formula; space group; case; theory; remark; result; experiment
orthorhombic cesium cadmium telluride Cs2Cd3Te4; Ibam; temperature: 300; Boltzmann equation in the hybrid HSE06; -; "average κL at room temperature (HSE06, BTE) 0.34 W/m-K; lowest principal lattice thermal conductivity (LTC) at room temperature from an HSE06 phonon BTE calculation 0.23 W/m-K; κph anisotropy ratio (max/min, 300 K, HSE06-BTE) 1.76; average phonon linewidth-to-frequency ratio at room temperature from the Boltzmann transport equation with HSE06 4.82 %; coherence fraction κC/κL at room temperature (HSE06, BTE) 27.58 %"; -
tetragonal yttrium nickel indium oxide YNi2InO7(112); P4_122; without spin polarization; r2SCAN+U; may be polar; surface energy γ 1.9 J/m²; -
Sr2Mg2Sb3; C2/m; -; r2SCAN+rVV10; -; "G 26 GPa; E 64 GPa"; -
rhombohedral Lu-Pt compound Lu3Pt4; R-3; -; r²SCAN; -; "density 15.98 g/cc; energy above the convex hull of competing phases -4 meV per atom; E_coh 6.39 eV/atom; DOS(EF) 0.33 per eV per atom"; -
cubic hafnium tungsten nitride Hf3WN6; Ia-3; -; r²SCAN; -; "G 131 GPa; E 334 GPa"; -
Cs8Ga27Sb19; R3; (2-1-13) surface; r2SCAN+rVV10; may be polar; surface energy γ 0.7 J/m²; -
ZrCoBi; F-43m; -; G0W0@r2SCAN (with r2SCAN's spin-orbit coupling added); -; "calculated spin-orbit-corrected G0W0 minimum direct gap 1.63 eV; calculated difference between the direct and fundamental band gaps (G0W0+SOC) 0.55 eV"; -
monoclinic Pb7Sb2F20; C2/m; -; HSE06; -; "calculated lowest direct bandgap 5.76 eV; calculated Eg^SOC 5.30 eV"; -
cubic Li-Zr-Ir-Sn compound LiZrIrSn; F-43m; -; r2SCANh; -; formation energy per atom -0.9 eV/atom; -
orthorhombic hafnium zirconium tantalum oxide HfZr2Ta2O11; Pnma; -; HSE06; -; calculated lowest direct bandgap 3.90 eV; -
orthorhombic vanadium(V) oxide; Pnma; temperature: 300; HSE06+D3; -; "maximum directional lattice thermal conductivity κ_lat at room temperature (BTE with HSE06 force constants) 8.39 W/m-K; mean phonon thermal conductivity κph at room temperature for isotopically pure material (Boltzmann transport, HSE06) 4.38 W/m-K; four-phonon scattering fraction for heat-carrying phonons at room temperature (BTE, HSE06) 17.4 %; thermal-conductivity-weighted median phonon mean free path at room temperature from HSE06 BTE calculations 10.3 nm; HSE06 lattice thermal conductivity in the a direction at room temperature from the phonon BTE 3.25 W/m-K; HSE06 phonon thermal conductivity in the b direction at room temperature from Boltzmann transport theory 8.39 W/m-K"; V2O5 (Pmmn): thermal conductivity 4.4 W/(m K) (298 K)
rhombohedral Hg-Sn compound Hg4Sn3; R-3m; -; r²SCAN; -; "density 10.49 g/cc; energy above the convex hull of competing phases 125 meV per atom; E_coh 1.51 eV/atom; DOS(EF) 0.42 per eV per atom"; -
tetragonal thallium silver gallium telluride Tl4AgGaTe4; P-42m; -; HSE06; -; calculated Eg 0.6 eV; -
trigonal lead thorium oxide PbTh2O2; P-3m1; -; r²SCAN; -; "density 10.58 g/cc; energy above the convex hull of competing phases 174 meV per atom; E_coh 6.61 eV/atom; DOS(EF) 0.45 per eV per atom"; -
tetragonal BiAg6Li9Na3Sb5; P-4m2; -; Meep, on r2SCAN with the gap of HSE06; -; "wire-grid polarizer extinction ratio at 365 nm 59.0 dB; optical transmission through the wire-grid polarizer (WGP) at 365 nm 59 %"; -
triclinic samarium zirconium oxide Sm2Zr3O9; P-1; -; r²SCAN; without LO-TO splitting; maximum zone-center phonon frequency (no LO-TO splitting) 794 cm⁻¹; -
orthorhombic lithium barium ruthenium oxide LiBa3Ru2O9; Cmcm; -; r²SCAN; -; formation energy per atom -2.2 eV/atom; -
orthorhombic potassium zirconate; Cmc2_1; -; HSE06+D3; -; net spin moment 0.0 Bohr magnetons per atom; -
triclinic KN3H; P1; -; DD-r2SCANH; -; DD-r²SCANH Eg(min. direct) − Eg(fundamental) 0.11 eV; -
rhombohedral calcium lead zirconium oxide Ca5Pb3Zr8O24; R3; -; r²SCAN; -; volume per atom 14 A^3/atom; -
HfTe2; R-3m; -; r2SCAN+D4; -; formation energy per atom -1.0 eV/atom; -
tetragonal NiMgLi3O2F3; P4/nmm; -; r²SCAN; -; "maximum local magnetic moment 1.59 μ_B; energy of the lowest non-ferromagnetic order relative to the ferromagnetic state -129 meV per magnetic atom"; -
orthorhombic PtSiS; Pbca; -; HSE06; -; maximum directional lattice thermal conductivity κ_lat at room temperature (BTE with HSE06 force constants) 35.18 W/m-K; -
GeSi2S6; Fdd2; -; r2SCAN+rVV10; -; "G 16 GPa; E 39.4 GPa"; -